DFT results

formula & space group & system & theory & remark & result \\
\hline
amorphous Si3N4 surface with 4.3 NH2 nm⁻² and 4.3 NH nm⁻² & - & TiCl4 adsorbed on a full inhibitor layer of acetylacetone (enol) (bound by Hacac + NH2* → C5H7O2* + NH3; 3.4 per nm²), 1.16 nm² of surface per supercell & transition-state theory on ωB97M-V//r2SCAN+rVV10 & not checked against measurements; one patch of a glass that a learned potential made; the slab has a lower form; with estimated vibrations & Arrhenius activation energy of molecular desorption (250 °C) 0.89 eV; log10 of the rate constant of molecular desorption in s⁻¹ (150 °C) 6.4; log10 of the rate constant of molecular desorption in s⁻¹ (250 °C) 8.4; log10 of the rate constant of molecular desorption in s⁻¹ (350 °C) 9.8 \\
thermally activated ALD of ruthenium on Ru(0001) using Ru(η6-C6H5Et)(η4-1,3-C6H8)/N2O cycles & - & doses: 10 Pa for 2 s then 100 Pa for 10 s, with 5 s purges, PhEt: ethylbenzene, chd: 1,3-cyclohexadiene & a mean-field microkinetic model on r2SCAN+rVV10//rev-vdW-DF2 (worse than guessing on published processes) & this model missed its lab check; the model has no sink for the precursor's carbon, so any that stays limits growth; no growth of Ru, with solid C favoured; that may be false, as this functional puts deposition too far uphill & net Ru growth per cycle (100 °C) 0.00 atoms/nm²; net Ru growth per cycle (200 °C) 0.00 atoms/nm²; net Ru growth per cycle (300 °C) 0.14 atoms/nm² \\
amorphous InGaZnO4 cooled from the melt at 270 K/ps & - & O atom (neighbours Ga at 1.91 Å (which has 4 O), Zn at 1.94 Å (3 O), Zn at 2.02 Å (3 O), Zn at 2.21 Å (6 O); 3.03 Å from the defect) at an O vacancy (charge 0; the missing O was bonded to 1 In, 1 Ga and 2 Zn; nearest metals Ga at 1.5 Å, In at 1.9 Å, Zn at 2.2 Å, Zn at 2.5 Å and In at 3.5 Å) & r2SCAN with a full core hole & such values missed their lab check; a learned potential made the glass & shift of the onset of the O K-edge absorption (relative to the same atom without the defect) -0.18 eV; shift of the centroid of the O K-edge absorption (relative to the same atom without the defect) 0.06 eV \\
Br⁻ formation from gaseous RuClBr3 by electron-induced ion-pair dissociation, leaving RuClBr2⁺ & - & - & B2GP-PLYP-D3(BJ)//ωB97X-D3(BJ) & not checked against measurements; a ground state's spin is unsure & thermochemical threshold energy at 0 K 8.04 eV \\
clean W(110) & - & surface W atom (bonded to 10 W, and to Cl of the adsorbate; level with the adsorbate-free surface's top heavy atom; one of 2 alike) beside reacted SiHCl3 (split into Cl2HSi (on W) and Cl (on W)), adsorbed at a surface density of 0.88 × 10¹⁴ per cm² & r2SCAN+rVV10 & other products may be lower & shortest bond length W-W 2.67 Å; longest bond length W-W 3.18 Å; bond length W-Cl (to the adsorbate) 2.48 Å \\
Ag at the Cu(111)/Ru(0001) coincidence interface & - & substituting on the most open Cu site, one solute atom per 0.72 nm², matched at 13:12 surface cells, rotated by 16.1°, Ru strained by -2.7% and -2.7% & r²SCAN & not checked against measurements; an idealized interface, with no sites tried inside the Ru & segregation energy from a substitutional site in bulk Cu (negative if bound) 0.02 eV \\
the gas-phase addition MoO2F2 + Si2H6 → MoO(SiH3O)(SiH3)F2 & - & - & PW6B95-D3(BJ)//ωB97X-D3(BJ) & not checked against measurements & reaction enthalpy at 298 K -65.1 kJ/mol \\
clean Mo(110) & - & bis(ethylcyclopentadienyl)ruthenium adsorbed on a full inhibitor layer of aniline (bound by aniline → C6H6N* + ½ H2; 2.6 per nm²), less one molecule per cell,, 1.54 nm² of surface per supercell & r2SCAN+rVV10 & not checked against measurements & molecular adsorption energy (negative if bound) -1.02 eV \\
cubic Y2O3 & Ia-3 & interstitial O, charge +1, spin 1/2, about C1 symmetry, nucleus: O with 4 Y at 2.26 to 2.35 Å, 2.85 Å from the atom with the most spin & r2SCAN on HSE06 geometries & - & quadrupole coupling eQVzz/h of ¹⁷O 0.71 MHz; net spin on the atom (in its Voronoi cell) 0.045 electrons \\
gas-phase reaction Hf(OMe)3(OiPr) → Hf(OH)(OMe)3 + propene & - & - & transition-state theory on ωB97M-V//PBE0-D3(BJ) & not checked against measurements & log10 of the high-pressure rate constant in s⁻¹ (200 °C) -16.2; log10 of the high-pressure rate constant in s⁻¹ (300 °C) -11.0; log10 of the high-pressure rate constant in s⁻¹ (400 °C) -7.3 \\
rock-salt ScAs & Fm-3m & r2SCAN structure & PBEsol + Boltzmann transport with a constant mean free path & not checked against measurements & transverse orbital magnetoresistance Δρ/ρ (averaged over three axes, with field times mean free path at 100 T nm) 1.1 %; transverse orbital magnetoresistance Δρ/ρ (averaged over three axes, with field times mean free path at 1000 T nm) 61 %; longitudinal orbital magnetoresistance Δρ/ρ (averaged over three axes, with field times mean free path at 100 T nm) 0.091 %; longitudinal orbital magnetoresistance Δρ/ρ (averaged over three axes, with field times mean free path at 1000 T nm) 1.7 % \\
step in which adsorbed AlH3Cl and adsorbed RuCl3 react to give adsorbed RuHCl3 and adsorbed AlH2Cl on Al-terminated RuAl(100) & - & - & harmonic transition-state theory on rev-vdW-DF2 & this method missed its lab check on barriers; a bond is so stretched that an adsorbate may be little more than its pieces; the barrier may be far too high, as the path may not begin at the reactant's lowest pose; no saddle was found on the path & log10 of the forward rate constant in s⁻¹ (200 °C, per site at unit coverages) 5.2; log10 of the forward rate constant in s⁻¹ (300 °C, per site at unit coverages) 6.9; log10 of the forward rate constant in s⁻¹ (400 °C, per site at unit coverages) 8.0 \\
baddeleyite (O2Zr) & - & fluorine interstitial defect (F(i)), total magnetization (μB): 1 for q = 0, 0 for q = -1, metastable minimum for q = -1 & HISS & the host also self-traps holes; such barriers missed their lab check, and real ones can be far lower & Marcus capture barrier (hole capture at charge -1) 0.03 eV \\
rock salt AlN with B on 16.7% of the cation sites & - & stress-free, one quasi-random Al40B8N48 cell & HSE06 on r2SCAN+rVV10 geometries & the same calculation in r2SCAN+rVV10 missed its lab check & energy relative to the wurtzite phase 428.2 meV per formula unit \\
aqueous conversion of [MoO2(C2H4NO2)(OH)(H2O)] (distorted octahedral, singlet, ligand bound by 1 amine N and 1 carboxyl O) to [MoO3(C2H5NO2)] (tetrahedral, singlet, ligand bound by 1 carboxyl O, protonated at amine N) & - & balanced by liquid water; ligand, in any protonation state: glycinate & r2SCAN-D4/SMD//B3LYP-D4 with no outer waters & not checked against measurements & standard Gibbs energy change at 25 °C 1.4 kJ/mol \\
SrZrO3 perovskite & - & (110) thin film at a biaxial misfit strain of +2%, Pnma symmetry, a ≤ b in pseudocubic notation, single-domain state at 0 K, mechanically clamped & PBEsol & not checked against measurements & mean static permittivity 46.0; static permittivity normal to the film 36.6; static permittivity along a 38.0; static permittivity along b 38.0; static permittivity along c 61.9 \\